Calculated properties

| crystal | space group | system | method | result |
|---|---|---|---|---|
| In2BiO5 | C2/c | - | GGA-PBEsol | electronic density of states near the Fermi level (within about 0.4 eV) 0.264 states/eV per atom |
| FeCo3Al2 | No. 123 | uniaxially strained by +0.5% along [001] | WC | electronic density of states near the Fermi level (within about 0.2 eV) 0.376 states/eV per atom; largest atomic spin magnetic moment 2.775 μB; magnetocrystalline anisotropy energy (positive for an easy axis) 0.035 meV atom⁻¹; magnetocrystalline anisotropy energy density (positive for an easy axis) 0.496 MJ/m³; orbital magnetic moment of the most magnetic element 0.065 μB; energy difference ΔE with respect to the unstrained lattice 0.148 meV atom⁻¹ |
| Sn4P5 | C2/m | - | WC | computed band gap E_g 0.0 eV |
| Mg2ZrPbO6 | No. 146 | +2% (0001) biaxial strain | SCAN | energy difference ΔE with respect to the unstrained lattice 8.994 meV atom⁻¹; mean in-plane stress σ_∥ (positive = tensile) 6.248 GPa |
| Sc2Au2In3 | No. 12 | - | r²SCAN | average In-site bond length (first coordination sphere) 3.017 Å |
| Tl3Bi3Te5Se | No. 8 | - | HSE | CBM effective mass 0.13 mₑ |
| Al6AsSb5 | No. 25 | - | GGA-PBEsol | polycrystalline longitudinal elastic wave velocity v_l 4.819 km s⁻¹; v_t (polycrystal) 2.696 km s⁻¹; Θ_D (elastic) 293.6 K |
| CsTcI6 | No. 166 | - | r²SCAN | V/N 45 Å³ per atom |